Computed values

Within HSE06+rVV10 on r2SCAN+rVV10 geometries, Re/1H-WS₂ free-standing monolayer with two adjacent top-face S monovacancies (one Re atom) (remark: not checked against measurements; from below, a trap on the path costs more to leave; assumes that the spin changes freely) is found to have an energy barrier for penetration through the sheet from above, measured from the landing site of 3.74 eV and a permeation barrier through the sheet from the lower side, relative to the adsorption site where the atom lands of 2.17 eV.

one Zr adatom on unsupported monolayer graphene bearing a divacancy in the 555-777 configuration was studied in r2SCAN+rVV10 (remark: not checked against measurements; a trap on the path costs more to leave; assumes that the spin changes freely), where its through-plane migration barrier across the sheet from the landing site equals 4.16 eV.

Within HSE06+rVV10 on r2SCAN+rVV10 geometries, single Zn atom on free-standing monolayer 1H-WSe₂ with a V_WSe3 vacancy complex (one W and three neighbouring Se, cut from the upper face) (remark: not checked against measurements; leaving the opening costs more) is found to have an energy barrier for penetration through the sheet from above, measured from the landing site of 0.32 eV and a permeation barrier through the sheet from the lower side, relative to the adsorption site where the atom lands of 0.16 eV.

one V atom on free-standing monolayer 1T-HfSe2 with one Se vacancy in the upper face was studied in rev-vdW-DF2 on r2SCAN+rVV10 geometries (remark: not checked against measurements; may not be converged), where its energy barrier for penetration through the sheet from above, measured from the landing site equals 1.25 eV and its permeation barrier through the sheet from the lower side, relative to the adsorption site where the atom lands equals 1.85 eV.

Within HSE06+rVV10 on r2SCAN+rVV10 geometries, Ga/1H-WS₂ free-standing monolayer with two adjacent top-face S monovacancies (one Ga atom) (remark: not checked against measurements) is found to have an energy barrier for penetration through the sheet from above, measured from the landing site of 3.96 eV and a permeation barrier through the sheet from the lower side, relative to the adsorption site where the atom lands of 3.47 eV.

one Pb atom on free-standing monolayer 1H-WSe2 with a vacancy of one W and three of its Se neighbours (cut from the upper face) was studied in HSE06+rVV10 on r2SCAN+rVV10 geometries (remark: not checked against measurements; leaving the opening costs more), where its energy barrier for penetration through the sheet from above, measured from the landing site equals 1.15 eV, its permeation barrier through the sheet from the lower side, relative to the adsorption site where the atom lands equals 1.13 eV and its penetration barrier through the sheet from the most stable site equals 1.26 eV.

Within rev-vdW-DF2 on r2SCAN+rVV10 geometries, one N atom on free-standing monolayer h-BN with a divacancy (remark: r2SCAN+rVV10 missed the one such barrier measured; bonds of the sheet break open; the top is no saddle, but the path's highest minimum; only between two bound sites, not for getting free; leaving the opening costs more; changing places with one of the sheet's atoms may be far easier; partly strain, at r2SCAN+rVV10's lattice constant) is found to have a through-sheet diffusion barrier measured from the landing position of 0.00 eV.

one Pb atom on free-standing monolayer 1H-WS2 with O in place of one S of the upper face was studied in rev-vdW-DF2 on r2SCAN+rVV10 geometries (remark: not checked against measurements; assumes that the spin changes freely), where its energy barrier for penetration through the sheet from above, measured from the landing site equals 8.12 eV and its permeation barrier through the sheet from the lower side, relative to the adsorption site where the atom lands equals 8.01 eV.

one F atom on free-standing monolayer 1H-MoS2 with two S vacancies, one in each face and as close as they can be was studied in r2SCAN+rVV10 (remark: r2SCAN+rVV10 missed the one such barrier measured; bonds of the sheet break open; only between two bound sites, not for getting free; leaving the opening costs more), where its through-sheet diffusion barrier measured from the landing position equals 2.12 eV.